{"formula": "CsHfNO", "sg": "Pca21, orthorhombic", "xc": "r²SCAN shifted to the HSE06 gap", "refractive index at long wavelengths": 1.97, "electronic permittivity": 3.89, "refractive index at 589 nm": 2.02, "birefringence at long wavelengths": 0.027, "birefringence at 589 nm": 0.031, "Abbe number": 28}
{"formula": "Cu2CdCl4", "sg": "P-42m", "xc": "r²SCAN shifted to the HSE06 gap", "refractive index at long wavelengths": 1.88, "electronic permittivity": 3.54, "refractive index at 589 nm": 1.96, "birefringence at long wavelengths": 0.013, "birefringence at 589 nm": 0.010, "onset of direct absorption at 1 per μm [eV]": 2.50}